compound & system & method & remark & result \\
\hline
non-crystalline In-Ga oxide of metal composition In:Ga = 1:1 & O atom (bonded to 1 In and 2 Ga at 1.89 to 2.12 Å), undefected host, quenched structure no. 7 & HSE06 on r2SCAN geometries & such values missed their lab check; a learned potential made the glass & electric quadrupole coupling constant C_Q of the O-17 nucleus 4.96 MHz \\
amorphous In-Ga-Zn-O (In:Ga:Zn = 2:1:3) & O atom (bonded to 1 In, 1 Ga and 2 Zn at 1.94 to 2.17 Å), undefected host, quenched structure no. 4 & HSE06 on r2SCAN geometries & such values missed their lab check; a learned potential made the glass; the sign means little, as η is near 1 & electric quadrupole coupling constant C_Q of the O-17 nucleus 1.11 MHz \\
amorphous In-Ga-Zn-O (In:Ga:Zn = 2:3:1) & O atom (bonded to 1 In and 2 Ga; 2.88 Å from the defect) at an O vacancy (charge 0; the missing O was bonded to 2 Ga and 1 Zn; nearest metals Ga at 1.6 Å, Ga at 1.7 Å, Zn at 2.7 Å, Ga at 3.4 Å and Zn at 3.5 Å) & HSE06 on r2SCAN geometries & such values missed their lab check; a learned potential made the glass & electric quadrupole coupling constant C_Q of the O-17 nucleus 3.76 MHz \\
amorphous In-Ga-Zn-O (In:Ga:Zn = 2:1:2) & O atom (bonded to 1 In and 2 Ga at 1.81 to 2.33 Å), undefected host, quenched structure no. 5 & r2SCAN & such values missed their lab check; a learned potential made the glass & electric quadrupole coupling constant C_Q of the O-17 nucleus 5.31 MHz; η_Q 0.48 \\